At the r2SCAN level, MgZr2N3 in Pnma, #62 shows a 4d-projected local density of states at the Fermi level per eV per zirconium atom of 0.37 and a 2p-projected local density of states at the Fermi level per eV per nitrogen atom of 0.067.
At the r²SCAN+rVV10 level, C20H20Cl2N4PtS4 in P-1, #2 shows an elastic modulus c24 of -1.7 GPa, an elastic modulus c25 of -0.2 GPa, an elastic modulus c26 of -2.5 GPa, an elastic modulus c34 of 0.4 GPa, an elastic modulus c35 of -0.9 GPa and an elastic modulus c36 of -0.8 GPa.
At the r2SCAN level, MgCd4O5 in I4/mmm, #139 shows an E(VB) − E(VB−1) of 0.00 eV.
At the r²SCAN+rVV10 level, K3TiCl7 in Cm, #8 shows a Ti–Cl nearest-neighbor distance of 2.32 Å and a K–Cl nearest-neighbor distance of 3.04 Å.
According to r2SCAN, FeCu4ZnAl2 in P4/mmm, #123 has a μ_0M_s of 0.33 T and a spin polarisation P(EF) of 4 %.
According to HSE06, C12H14Br2CuN2 in P2_1/c, #14 has a calculated minimum direct energy gap of 2.89 eV.
At the r²SCAN+rVV10 level, RbAg2NbBr8 in P-1 shows a Rb 4p electron count per atom (filled states) of 6.0, a barycentre of the filled part of the Rb 4p band referenced to the valence band edge Ev of -10.39 eV, an Ag 4d electron count per atom (filled states) of 9.9, a barycentre of the filled part of the Ag 4d band referenced to the valence band edge Ev of -2.72 eV, a Nb 4d electron count per atom (filled states) of 3.6 and a Br 4p electron count per atom (filled states) of 5.4.
According to r2SCAN, Ta2Ru3Ga in Cmmm has a R at λ = 450 nm of 57 %, a R at λ = 550 nm of 51 %, a R at λ = 633 nm of 50 % and a R at λ = 650 nm of 50 %.
According to r2SCAN, AgZnIn3 in P2_1/m, #11 has an Im ε_inter at ħω = 0.5 eV of 171, an Im ε_inter at ħω = 0.75 eV of 95, an Im ε_inter at ħω = 1 eV of 63, an Im ε_inter at ħω = 1.25 eV of 47, an Im ε_inter at ħω = 1.5 eV of 34 and an Im ε_inter at ħω = 2 eV of 18.
According to r2SCAN, SrScIrO6 in P312 has a G-modulus of 38.3 GPa, a Young's modulus E of 101 GPa, a ν of 0.32, a mass density of 5.44 g/cm³, an incompressibility K of 83.9 GPa and a universal elastic anisotropy index of 0.97.
At the r2SCAN level, Ti5Sn3Si in P6_3/mcm, #193 shows an elastic modulus c11 of 233 GPa, an elastic modulus c12 of 75.8 GPa, an elastic modulus c13 of 59.1 GPa, an elastic modulus c33 of 236 GPa and an elastic modulus c44 of 85.7 GPa.
At the r2SCAN level, LaRhPdGa2 in P4/nmm shows an average La Bader charge of 1.61 e, an average Rh Bader charge of -0.85 e, an average Pd Bader charge of -1.10 e and an average Ga Bader charge of 0.17 e.